Calculated properties

Within DFT-HSE06, As on O's site in monoclinic HfO2 [P21/c] (charge 0, spin 1/2, on the O site with 3 Hf at a mean 2.08 Å, about C1 symmetry, nucleus: O with 3 Hf at 2.02 to 2.27 Å, 2.64 Å from the atom with the most spin) (remark: this charge is never the stable one) is found to have a principal ¹⁷O hyperfine value (smallest in size) of -8.79 MHz, a principal ¹⁷O hyperfine value (middle in size) of -9.04 MHz, a principal ¹⁷O hyperfine value (largest in size) of -41.9 MHz and a core-polarization part of the isotropic ¹⁷O hyperfine coupling of 9.14 MHz.
The N_O-Fᵢ complex in bixbyite In₂O₃ [#206] (charge -1, spin 1/2, about C1 symmetry, nucleus: O with 4 In at 2.13 to 2.23 Å, 2.87 Å from the atom with the most spin) was studied in DFT-HSE06 (remark: a lower, rearranged state exists), where its principal ¹⁷O hyperfine value (smallest in size) equals -2.07 MHz, its principal ¹⁷O hyperfine value (middle in size) equals -2.81 MHz, its principal ¹⁷O hyperfine value (largest in size) equals -24.5 MHz and its core-polarization part of the isotropic ¹⁷O hyperfine coupling equals 5.79 MHz.
Within DFT-HSE06, the Gaᵢ defect in monoclinic InGaZnO₄ [#10] (Ga and Zn ordered in rows, charge +2, spin 1/2, about Cs symmetry, nucleus: O with 1 Ga at 2.00 Å and 3 In at 2.12 to 2.21 Å, 2.12 Å from the atom with the most spin) (remark: this charge is never the stable one) is found to have a principal ¹⁷O hyperfine value (smallest in size) of -53.1 MHz, a principal ¹⁷O hyperfine value (middle in size) of -53.4 MHz, a principal ¹⁷O hyperfine value (largest in size) of -83.7 MHz and a core-polarization part of the isotropic ¹⁷O hyperfine coupling of 7.50 MHz.
Within DFT-HSE06, the Ti_Hf defect in monoclinic HfZrO₄ [#7] (polar orthorhombic phase, Hf and Zr in alternate (001) planes, charge -2, spin 1, about C1 symmetry, nucleus: O with 2 Zr at 2.03 to 2.17 Å and 1 Hf at 2.10 Å, 3.59 Å from the atom with the most spin) is found to have a principal ¹⁷O hyperfine value (smallest in size) of -1.70 MHz, a principal ¹⁷O hyperfine value (middle in size) of -1.82 MHz, a principal ¹⁷O hyperfine value (largest in size) of -3.66 MHz and a core-polarization part of the isotropic ¹⁷O hyperfine coupling of 0.34 MHz.
The Zrᵢ defect in monoclinic ZrO₂ [#14] (charge +1, spin 1/2, about C1 symmetry, nucleus: O with 4 Zr at 2.13 to 2.26 Å, 4.7 Å from the atom with the most spin) was studied in DFT-HSE06, where its principal ¹⁷O hyperfine value (smallest in size) equals -2.95 MHz, its principal ¹⁷O hyperfine value (middle in size) equals -3.59 MHz, its principal ¹⁷O hyperfine value (largest in size) equals -10.1 MHz and its core-polarization part of the isotropic ¹⁷O hyperfine coupling equals 1.17 MHz.
Within DFT-HSE06, Mg on Ga's site next to interstitial H in beta-Ga2O3 [C2/m] (charge +1, spin 1/2, on the Ga site with 6 O at a mean 2.00 Å, about C1 symmetry, nucleus: O with 3 Ga at 1.84 to 1.97 Å, 3.04 Å from the atom with the most spin) is found to have a principal ¹⁷O hyperfine value (smallest in size) of 0.05 MHz, a principal ¹⁷O hyperfine value (middle in size) of 0.16 MHz, a principal ¹⁷O hyperfine value (largest in size) of -12.1 MHz and a core-polarization part of the isotropic ¹⁷O hyperfine coupling of 3.20 MHz.
Mg on Si's site next to a vacancy of O in α-quartz SiO2 [P3221] (charge -1, spin 1/2, about C1 symmetry, nucleus: O with 1 Si at 1.56 Å and 1 Mg at 1.85 Å, 3.99 Å from the atom with the most spin) was studied in DFT-HSE06, where its principal ¹⁷O hyperfine value (smallest in size) equals -5.70 MHz, its principal ¹⁷O hyperfine value (middle in size) equals -5.77 MHz, its principal ¹⁷O hyperfine value (largest in size) equals -9.87 MHz and its core-polarization part of the isotropic ¹⁷O hyperfine coupling equals 0.89 MHz.
The Cu_Ti defect in anatase (TiO₂) (charge 0, spin 3/2, about C2v symmetry, nucleus: O with 2 Ti at 1.92 Å and 1 Cu at 1.97 Å, 1.97 Å from the atom with the most spin) was studied in DFT-HSE06 (remark: a lower, rearranged state exists), where its principal ¹⁷O hyperfine value (smallest in size) equals -6.34 MHz, its principal ¹⁷O hyperfine value (middle in size) equals -6.92 MHz, its principal ¹⁷O hyperfine value (largest in size) equals -42.5 MHz and its core-polarization part of the isotropic ¹⁷O hyperfine coupling equals 9.97 MHz.